Computed values

Task: estimate the GGA-PBEsol result for orthorhombic Cu$_2$HgGeS$_2$Te$_2$ in Fmm2 (biaxial ε$_∥$ = +0.8%, (010) plane).
Answer: theoretical band gap 0.00 eV